First-principles data

| Compound | System | Functional | Remark | O 1s XPS binding energy referred to the vacuum level of the surface before adsorption and calibrated to a single measured peak [eV] | O 1s core-level shift with respect to the substrate line [eV] |
|---|---|---|---|---|---|
| dehydrated amorphous SiO2 surface exposing strained silicon atoms and bearing 1.4 free OH groups per square nanometer | O atom (bonded to H and S; donating an H bond to O) of intact adsorbed MeSO3H, coverage 0.69 per nm² | PBEsol ΔSCF on r²SCAN+rVV10 geometries | its lab check passed, but had no case like this; one small patch, and a learned potential made the glass; the surface is metastable, as it has a lower form; at best metastable, as a reacted form is lower | 540.27 | 2.09 |